DFT-r2SCAN predicts that a Zn atom (bonded to 4 O; 3.82 Å from the defect) (the higher in coupling of 2 such) at an O vacancy holding two H (charge 0; as two H on metals; the missing O was bonded to 2 In, 1 Ga and 1 Zn; nearest metals Ga at 1.7 Å, Zn at 2.0 Å, In at 2.2 Å, In at 2.6 Å and Zn at 3.3 Å) in InGaZnO4 (amorphous, quench rate = 3 K/ps) (remark: such values missed their lab check; a learned potential made the glass) has a quadrupole coupling C_Q of ⁶⁷Zn of 26.6 MHz and a field-gradient asymmetry η of 0.46.

DFT-r2SCAN predicts that a Zn atom (bonded to 4 O at 1.89 to 2.04 Å) in amorphous In-Ga-Zn-O (In:Ga:Zn = 1:1:4) (sample 3, generated by quenching, no defect introduced) (remark: such values missed their lab check; a learned potential made the glass) has a quadrupole coupling C_Q of ⁶⁷Zn of -24.8 MHz and a field-gradient asymmetry η of 0.10.

DFT-r2SCAN gives a Zn atom (neighbours O at 1.85, 1.98 and 2.03 Å; H at 1.69 Å; nearest metal Zn at 2.83 Å; 1.69 Å from the defect) at an O vacancy holding two H (charge +2; as one H on metal and a hydroxyl; the missing O was bonded to 2 In and 2 Zn; nearest metals Zn at 2.0 Å, In at 2.1 Å, In at 2.6 Å, Zn at 3.0 Å and Zn at 3.0 Å) in amorphous In-Zn-O with In:Zn = 1:2 (remark: such values missed their lab check; a learned potential made the glass) a quadrupole coupling C_Q of ⁶⁷Zn of -20.7 MHz and a field-gradient asymmetry η of 0.77.

DFT-r2SCAN gives a Zn atom (bonded to 4 O; 3.78 Å from the defect) at interstitial H (charge +1; as a hydroxyl; nearest metals Zn at 2.4 Å, Zn at 2.5 Å, In at 2.5 Å, Zn at 2.5 Å and Ga at 2.6 Å) in amorphous In-Ga-Zn-O (In:Ga:Zn = 5:1:6) (remark: such values missed their lab check; a learned potential made the glass) a quadrupole coupling C_Q of ⁶⁷Zn of -16.5 MHz and a field-gradient asymmetry η of 0.56.

HSE06 on r²SCAN geometries gives a Zn atom (bonded to 4 O; 3.62 Å from the defect) at interstitial H (charge -1; as H on metal; nearest metals Zn at 1.7 Å, In at 1.9 Å, Zn at 2.8 Å, Zn at 2.9 Å and Zn at 3.2 Å) in amorphous In-Ga-Zn-O (In:Ga:Zn = 1:3:6) (remark: such values missed their lab check; a learned potential made the glass; usually not the lowest form at this charge) a quadrupole coupling C_Q of ⁶⁷Zn of -26.4 MHz.

HSE06 on r²SCAN geometries gives a Zn atom (bonded to 4 O; 2.45 Å from the defect) at an O vacancy holding one H (charge -1; as H on metal; the missing O was bonded to 1 In and 3 Zn; nearest metals Zn at 1.5 Å, Zn at 1.7 Å, Zn at 1.8 Å, Zn at 2.6 Å and Zn at 2.9 Å) in amorphous In-Zn-O with In:Zn = 1:3 (remark: such values missed their lab check; a learned potential made the glass; metals trap two of the electrons, and in HSE06 such forms are almost never as stable as charge +1) a quadrupole coupling C_Q of ⁶⁷Zn of 10.6 MHz.

HSE06 on r²SCAN geometries predicts that a Zn atom (neighbours O at 2.03, 2.06, 2.11 and 2.12 Å; H at 1.77 Å; nearest metal In at 2.99 Å; 1.77 Å from the defect) at interstitial H (charge -1; as H on metal; nearest metals Zn at 1.8 Å, In at 1.8 Å, In at 2.8 Å, Ga at 2.9 Å and In at 3.0 Å) in amorphous In-Ga-Zn-O (In:Ga:Zn = 4:1:1) (remark: such values missed their lab check; a learned potential made the glass; usually not the lowest form at this charge) has a quadrupole coupling C_Q of ⁶⁷Zn of 18.1 MHz and a field-gradient asymmetry η of 0.48.

DFT-r2SCAN gives a Zn atom (bonded to 4 O; to 5 O without the defect; 2.74 Å from the defect) at an O vacancy (charge 0; the missing O was bonded to 1 In, 1 Ga and 2 Zn; nearest metals Ga at 1.4 Å, Zn at 1.4 Å, In at 2.5 Å, Zn at 2.7 Å and Zn at 3.4 Å) in amorphous In-Ga-Zn-O (In:Ga:Zn = 1:3:2) (remark: such values missed their lab check; a learned potential made the glass) a quadrupole coupling C_Q of ⁶⁷Zn of 27.5 MHz and a field-gradient asymmetry η of 0.42.